DFT results

At the optB86b-vdW level, tetragonal KNaIn2Si2 in P4mm, tetragonal shows a density of states N(E) averaged over approximately E_F ± 0.2 eV of 0.190 states/eV per atom.
According to OFR2, AlBiO4 in Cmmm has an average volume per atom of 11.3 A^3/atom.
At the DFT (LDA) level, cubic TiCr2Mn in F-43m, cubic (remark: without LO-TO splitting) shows a highest phonon wavenumber at q = 0 (without LO–TO splitting) of 330 cm-1.
According to rVV10, Tl4ICl3 in Cm has a m_e* of 0.31 m_0.
At the BEEF-vdW level, tetragonal La4CoIr3Ge4 in I-42m, tetragonal shows a net spin moment of 0.07 Bohr magnetons per atom.
According to DFT (PBEsol), YAlO3 in Pnma has a highest phonon frequency at q = 0 for the cell used in the calculation of 715.6 cm-1.
According to PET-OMat-S+D3(BJ) (machine-learned potential), monoclinic ScSb3SeTe5 in Pm, monoclinic (remark: without LO-TO splitting) has a highest phonon wavenumber at q = 0 (without LO–TO splitting) of 225 cm-1.
At the hybrid DFT (HSE06) level, rhombohedral MgGa4P4S in R3m, rhombohedral shows a computed energy gap of 2.10 eV.
At the hybrid DFT (HSE06) level, trigonal SrCaPt2Ga2 in P-3m1, trigonal shows a softest optical mode frequency at q = 0 (negative if unstable) of 58.68 cm-1.
According to DFT (r2SCAN), trigonal Hg6SSe5 in P3m1, trigonal has a softest optical mode frequency at q = 0 (negative if unstable) of 15.52 cm-1.
According to MACE-MPA-0+D3(BJ) (machine-learned potential), orthorhombic Ba2ZnO3 in Pnma, orthorhombic (on the lattice of Sr2ZnO3) has a softest optical mode frequency at q = 0 (negative if unstable) of 48.69 cm-1.
At the hybrid DFT (HSE06) level, tetragonal TiSn2 in I4/mcm, tetragonal shows an average volume per atom of 22.5 A^3/atom.